α-aluminum oxide, interstitial Cu paired with substitutional Ga on the Al site ($\mathrm{Cu_{i}}$–$\mathrm{Ga_{Al}}$), q = +3, S = 1, approximate C1 symmetry
functional: PBEsol on HSE06 geometries
net spin on all the Al atoms: 0.01 electrons
net spin on all the Cu atoms: 0.87 electrons
net spin on all the Ga atoms: 0.00 electrons
net spin on all the O atoms: 1.12 electrons

wurtzite AlN (space group P63mc), W on Al's site, charge +1, spin 1, about C3v symmetry
functional: DFT-HSE06
net spin on all the Al atoms: 0.15 electrons
net spin on all the N atoms: 0.40 electrons
net spin on all the W atoms: 1.45 electrons